Simulation summary

When a vacant N site neighboring Be on the Al site in 2H-AlN (net magnetization 1 μB (q = +1), 0 μB (q = 0)) is calculated with DFT (r2SCAN) (remark: such values missed their lab check), the ΔE_rel at q = +1, initial geometry q = 0 is 1.03 eV, the HR factor, q = +1, starting at the q = 0 geometry is 25, the effective phonon energy at charge +1, +1/0 configuration coordinate is 36 meV, the ΔE_rel at q = 0, initial geometry q = +1 is 1.15 eV, the HR factor, q = 0, starting at the q = +1 geometry is 24 and the effective phonon energy at charge 0, +1/0 configuration coordinate is 43 meV. We ran PBEsol on HSE06 geometries on Os on Al's site in α-Al2O3 (R-3c) (charge 0, spin 1/2, about C3 symmetry, nucleus: O with 3 Al at 1.84 to 2.03 Å and 1 Os at 2.04 Å, 2.04 Å from the atom with the most spin, mean of 3 alike) and found that its isotropic ¹⁷O HFCC is -1.87 MHz, its ¹⁷O dipolar hyperfine coupling T (A∥ = a_iso + 2T) is -4.85 MHz, its ¹⁷O quadrupole coupling constant is 2.97 MHz and its net spin within the atom's Voronoi cell is 0.033 electrons.